Simulation summary

formula	case	method	remark	hafnium-177 hyperfine interaction tensor eigenvalue closest to zero [MHz]	¹⁷⁷Hf principal hyperfine coupling constant (middle by magnitude) [MHz]	¹⁷⁷Hf principal hyperfine coupling constant (largest in magnitude) [MHz]
ferroelectric orthorhombic hafnium(IV) oxide	(Zr_Hf + C_O) complex, charge +1, spin 1/2, on the O site with 4 Hf at a mean 2.18 Å, about C1 symmetry, nucleus: Hf with 6 O at 2.02 to 2.35 Å and 1 C at 2.52 Å, 2.52 Å from the atom with the most spin	HSE06 hybrid DFT	the electron may be partly the host's own; the isotropic part lacks core polarization	21.1	21.9	42.2